Calculations on cubic TaN(100) on top of tetragonal HfO2(101), lattice match 2 with r2SCAN+rVV10 (remark: this method failed a lab check: work of separation) yield a W_sep of 2.23 J m-2. With r2SCAN+rVV10, we obtain for monoclinic TaAs2(20-1) on top of tetragonal Pt2Si(112) a W_sep of 2.23 J m-2, a minimum interfacial distance of 2.41 Å and a ΔΦ (film relative to the substrate) of -0.00408 eV. With r2SCAN+rVV10, we obtain for tetragonal MgF2(100) on top of rhombohedral AlF3(01-12) a W_sep of 1.26 J m-2, a minimum interfacial distance of 1.85 Å and an interface dipole potential of -2.00 eV. With r2SCAN+rVV10, we obtain for cubic CoAl(110) on top of orthorhombic CaSnO3(001) (remark: this method failed a lab check: work of separation) a W_sep of 2.27 J m-2. With r2SCAN+rVV10, we obtain for tetragonal InGaAs2(100) [zincblende (110)] on top of tetragonal LaOBr(001), lattice match 2 a W_sep of 0.295 J m-2, a minimum interfacial distance of 3.08 Å and an interface dipole potential of 0.312 eV. With r2SCAN+rVV10, we obtain for cubic Rb2Te(110) on top of orthorhombic AgCuS(010) a W_sep of 0.725 J m-2, a minimum interfacial distance of 2.52 Å and an interface dipole potential of -2.26 eV. With r2SCAN+rVV10, we obtain for cubic Al(111) on top of orthorhombic Zr2Se(010), lattice match 2 a W_sep of 2.23 J m-2, a minimum interfacial distance of 2.69 Å and a ΔΦ (film relative to the substrate) of 0.284 eV. With r2SCAN+rVV10, we obtain for tetragonal Mo2N(100) on top of hexagonal YSi2(10-10) a W_sep of 3.39 J m-2, a minimum interfacial distance of 1.95 Å and a ΔΦ (film relative to the substrate) of -0.511 eV.